Computed values

Compound	Space group	System	Theory	ΔEf [eV/atom]	experimental value
Li3Te2	C2, no. 5	-	r2SCAN meta-GGA	-1.04	-
KCrVOS2	Imma	-	r2SCAN meta-GGA	-1.61	-
cadmium(II) telluride	Pbca, no. 61	-	HSEsol	-0.49	CdTe (zincblende, F-43m): formation enthalpy -100.5 kJ/mol (298.15 K)
BiSbS	P3m1, no. 156	-	r2SCAN meta-GGA	-0.21	-
Y5Fe4CoB5	P4/n, no. 85	-	r2SCAN meta-GGA	-0.33	-
La2YS5	P-1	no spin	r²SCAN+rVV10	-2.35	-
Gd2VO5	P21/m, no. 11	-	r²SCAN+U	-3.38	-
Mg2TiNbO5N	P1, no. 1	-	r2SCAN meta-GGA	-2.76	-
Sb2SiS6	Fdd2, no. 43	-	r²SCAN+rVV10	-0.41	-
LaHfNbO5	P3, no. 143	-	r2SCAN meta-GGA	-3.36	-
KTaS4	P31, no. 144	-	r2SCAN meta-GGA	-1.05	-
ZrTi2C	C2/m, no. 12	-	r2SCAN meta-GGA	-0.53	-
YFe8Co4	I4/mmm, no. 139	-	r2SCAN meta-GGA	-0.09	-
CaIrAs	P213, no. 198	-	r²SCAN+rVV10	-0.82	-
Ba3P2F4	P2/c	-	r2SCAN meta-GGA	-3.10	-
BaSrIn2Se5	Pbca	-	r2SCAN meta-GGA	-1.49	-
HfTaMoSe6	P-1, no. 2	-	r²SCAN+rVV10	-1.04	-
Gd2SnO5	Pnma, no. 62	-	r²SCAN+rVV10	-3.07	-
FeRhGe	P-62m	-	r2SCAN meta-GGA	-0.23	-
CuCoIn2Se5	Pm, no. 6	-	r²SCAN+rVV10	-0.45	-
Bi8Te3	R-3m, no. 166	-	optB86b-vdW	-0.10	-
Mg2FeCoGe2	P-4m2, no. 115	-	r2SCAN meta-GGA	-0.17	-
RaSnWO6	P41, no. 76	-	r2SCAN meta-GGA	-2.40	-
ZnAl3O5	R-3m, no. 166	-	r2SCAN meta-GGA	-2.87	-